DFT (r2SCAN) gives a free-standing 1.82 nm thick (111) film of Nb in Im-3m (19 atomic layers) (remark: magnetic here, unlike the bulk, perhaps spuriously) an optimized spacing between layers 1 and 2, counted from the top surface of 0.709 angstrom, an optimized spacing between layers 2 and 3, counted from the top surface of 0.819 angstrom and an optimized spacing between layers 3 and 4, counted from the top surface of 1.074 angstrom.

RPBE on r²SCAN geometries gives substitutional Ti on the vanadium site in V2AlC (vanadium aluminum carbide) in P63/mmc (remark: not checked against measurements) a defect formation energy of dissolved Ti, chemical potentials fixed by bulk Ti and bulk V of -0.34 eV.

hybrid DFT (HSE06) gives the Ge–Ti complex (Ge_Al–Ti_Al) in wurtzite aluminum nitride in P63mc (charge -1, spin 1/2, about Cs symmetry, nucleus: Ti with 4 N at 1.88 to 2.20 Å and 1 Ge at 2.62 Å, part of the defect and with the most spin) (remark: transition-metal guests' couplings missed their lab check; much of the isotropic part may be the PAW potential's error; the orbital term is left out, and may be large) an isotropic hyperfine parameter a for ⁴⁷Ti of 35.4 MHz.

r²SCAN+rVV10//rev-vdW-DF2 gives the reaction Hf(NH)I* → HfI* + NH* on Hf/N-terminated HfN(100) (remark: this method puts whole depositions too far uphill) a ΔE_rxn (species adsorbed separately) of 2.26 eV.